* clean Ru(0001), reaction [C2H5O]* + HfCl4 → Cl* + [C2H5O]HfCl3* at a full inhibitor layer of ethanol (bound by EtOH → C2H5O* + ½ H2; 5.7 per nm²), less one molecule per cell,, 1.57 nm² cell: r2SCAN+rVV10 (remark: an unconfirmed saddle) atoms-in-molecules (AIM) charge of the reacting Ru atom at the transition state 0.16 e, atoms-in-molecules (AIM) charge of the reacting O atom at the transition state -1.21 e, atoms-in-molecules (AIM) charge of the reacting Hf atom at the transition state 2.46 e, atoms-in-molecules (AIM) charge of the reacting Cl atom at the transition state -0.55 e
* clean TiN(100) surface, reaction RuO4 → RuO3* + O* at a full inhibitor layer of pyridine (bound by pyridine → C5H4N* + ½ H2; 4.5 per nm²), less one molecule per cell,, 1.78 nm² cell: r2SCAN+rVV10 (remark: its electronic state is in doubt) atoms-in-molecules (AIM) charge of the reacting Ru atom at the transition state 1.15 e, atoms-in-molecules (AIM) charge of the reacting O atom at the transition state -1.05 e
* clean Cu(111), reaction RuO4 → RuO3* + O* at a full inhibitor layer of acetylacetone (enol) (bound by Hacac → C5H7O2* + ½ H2; 2.7 per nm²), less one molecule per cell,, 1.48 nm² cell: r2SCAN+rVV10 atoms-in-molecules (AIM) charge of the reacting Ru atom at the transition state 1.45 e, atoms-in-molecules (AIM) charge of the reacting O atom at the transition state -1.04 e
* amorphous SiO2 with 4.1 OH/nm², reaction O-H* + RuO4 → O-RuO3(OH)* at a full inhibitor layer of butyl(dimethylamino)dimethylsilane (bound by SiMe2(nBu)(NMe2) + H* → SiC6H15* + C2H7N; 2.1 per nm²), less one molecule per cell,, 1.45 nm² cell: r2SCAN+rVV10 (remark: one patch of a glass that a learned potential made; the slab has a lower form) atoms-in-molecules (AIM) charge of the reacting Ru atom at the transition state 2.44 e